DFT results

| crystal | space group | method | result |
|---|---|---|---|
| 2H-SnS2 | P-3m1 | PBE+D3(BJ) | shear modulus (Hill average) 23.54 GPa; Young's modulus (Hill average) 58.13 GPa; elastic constant C11 127.6 GPa; elastic constant C12 33.10 GPa; elastic constant C13 14.13 GPa |
| ordered Zn$_{0.5}$Cd$_{0.5}$SnO$_{3}$ | No. 146 | MACE-MPA-0 (machine-learned potential) | shear modulus (Hill average) 35.60 GPa; Young's modulus (Hill average) 97.81 GPa; elastic constant C11 248.2 GPa; elastic constant C12 124.6 GPa; elastic constant C13 74.96 GPa; elastic constant C33 162.2 GPa |